Calculated properties

crystal & case & theory & remark & result \\
\hline
W_Ga with added H near the a-SiO2/a-InGaZnO4 interface & at a depth of 0.3 Å in amorphous InGaZnO4 from interface 1 & HSE & one site in one model; the passivant doesn't stay bonded at the defect & total spin moment in charge state +1 1 Bohr magnetons; highest Hirshfeld atomic spin density, on W, q = +1 0.83 Bohr magnetons \\
a Ge vacancy near the interface of GeO2 on Ge(001) & 0.1 Å into the amorphous GeO2 from interface 2, at a site bonded to 1 Ge + 3 O & HSE & one site in one model; the defect moves or rebonds away from this site & total spin moment in charge state -2 0.00 Bohr magnetons; shortest O-Ge distance across the vacancy in charge state -2 1.74 Å \\
gallium on the arsenic site near the interface of Al2O3 on cation-terminated In0.5Ga0.5As(001) & 5.0 Å into the In0.5Ga0.5As from interface 1, the upper cation-terminated (001) face of In0.5Ga0.5As against Al2O3, site bonded to 2 Ga + 2 In & HSE & one site in one model & total spin moment in charge state 0 0.00 Bohr magnetons; nearest-neighbour distance of the Ga atom (Ga–Ga), q = 0 2.425 Å; net atomic charge on the Ga atom from IAO population analysis, charge state 0 -0.15 e \\
an In vacancy with added 2 H near the interface of amorphous Al2O3 on bixbyite In2O3(001) & 3.7 Å into the bixbyite In2O3 from interface 1 & HSE & one site in one model & total spin moment in charge state -1 0.00 Bohr magnetons \\
Al_In with added F near the a-HfO2/a-In2O3 interface & at a depth of 6.7 Å in amorphous In2O3 from interface 1 & HSE & one site in one model & total spin moment in charge state +1 0.00 Bohr magnetons \\
interstitial-type O defect near the boundary of non-crystalline HfO2 on non-crystalline InGa3Zn2O8 & 0.1 Å inward from interface 2 in amorphous HfO2, bonded to 1 In + 2 O at q = +2 and to 2 Ga + 1 In + 1 Zn at q = -2 & HSE & one site in one model; the defect moves or rebonds away from this site & total spin moment in charge state -1 1 Bohr magnetons; d_min of the O atom (bond to Ga, q = -1) 1.904 Å; net atomic charge on the O atom from IAO population analysis, charge state -1 -0.88 e; highest Hirshfeld atomic spin density, on O, q = -1 0.55 Bohr magnetons \\
N3≡Ga• + OH near the polar-face SiO2/Al0.25Ga0.75N interface & 0.6 Å from interface 1 on the Al0.25Ga0.75N side, metal-face Al0.25Ga0.75N(0001) in contact with SiO2 & HSE & one site in one model & total spin moment in charge state +1 1 Bohr magnetons; highest Hirshfeld atomic spin density, on O, q = +1 0.44 Bohr magnetons \\
one Br atom on free-standing graphene with a four-atom hole (one C and its three neighbours) whose 6 rim atoms each carry one H & at the transition state for passing through & rev-vdW-DF2 on r²SCAN+rVV10 geometries & - & magnetic moment from the integrated net spin density 1 Bohr magnetons \\